mBEEF run on Na2CsH3 (100) surface in Immm, no. 71, 8.2 Å thick film finished: EA = 0.86 eV
DFT (r2SCAN) run on Cu2GeSSe2 in Cmc21, (100) surface, 5.8 Å film finished: EA = 4.33 eV
r²SCAN+rVV10 run on SnS in Cmc21, no. 36, freestanding sheet, 2-layer finished: EA = 3.28 eV; vs measured: SnS (Pnma): electron affinity 3.65 eV (single crystal, 300 K, XPS and IPES)
HISS run on RbGeF2Cl (010) surface in P21/m, no. 11, 18.0 Å thick film finished: EA = 1.87 eV
DFT (r2SCAN) run on AgLaSeTe (11-20) surface in R-3m, no. 166, 7.1 Å thick film finished: EA = 2.97 eV
hybrid DFT (HSE06) run on Bi2O2Se (100) surface in C2/c, no. 15, 16.5 Å thick film finished: EA = 2.71 eV
DFT-PBEsol run on ZnHg2Te3 (010) surface in Cc, no. 9, 6.8 Å thick film finished: EA = 3.94 eV
mBEEF run on Cu2SiS3 (100) surface in Cmc21, no. 36, 10.8 Å thick film finished: EA = 3.43 eV
hybrid DFT (HSE06) run on Al2SbBi in I-42d, (110) surface, 17.7 Å film finished: EA = 3.87 eV
hybrid DFT (HSE06) run on Sn5HgSe6 in C2/m, (010) surface, 12.5 Å film (remark: doubtful: this k-mesh is coarse for a metal) finished: EA = 3.76 eV
HISS run on Sc2S2Te in Immm, (010) surface, 7.6 Å film finished: EA = 3.70 eV
DFT-PBEsol run on Cs2SCl4Br2 (100) surface in I4/mmm, no. 139, 11.1 Å thick film finished: EA = 4.36 eV
DFT-PBEsol run on TiHf3S4Se4, freestanding sheet finished: EA = 5.41 eV
hybrid DFT (HSE06) run on Ca3N2 (001) surface in C2/m, no. 12, 15.1 Å thick film finished: EA = 2.64 eV
DFT-PBEsol run on SnPb4SeTe4 (11-20) surface in R-3m, no. 166, 4.5 Å thick film finished: EA = 3.64 eV
DFT (r2SCAN) run on Ca2ScOsO6 in P21/c, (010) surface, 11.2 Å film (remark: not the ground state) finished: EA = 4.12 eV
hybrid DFT (HSE06) run on Y2CN2O2 (11-20) surface in P-3m1, no. 164, 5.5 Å thick film finished: EA = 1.35 eV
sX-LDA run on SbAsTe3 in Pnma, no. 62, freestanding sheet, 3-layer finished: EA = 4.37 eV
DFT (r2SCAN) run on Al2Si2O7 (010) surface in P21/c, no. 14, 14.0 Å thick film finished: EA = 3.15 eV
hybrid DFT (HSE06) run on CrInO2 (11-20) surface in R-3m, no. 166, 9.0 Å thick film finished: EA = 3.59 eV
HSE06+D3(BJ) run on SbSe in C2/m, sheet, 2 layers (remark: doubtful) finished: EA = 4.66 eV
WC run on SnPb3Se3Te (110) surface in P4mm, no. 99, 12.6 Å thick film finished: EA = 3.50 eV
DFT (r2SCAN) run on Cd5S3SeTe (100) surface in Imm2, no. 44, 6.4 Å thick film finished: EA = 4.00 eV
hybrid DFT (HSE06) run on delafossite CuScO2 (11-20) surface in R-3m, no. 166, 4.8 Å thick film finished: EA = 1.56 eV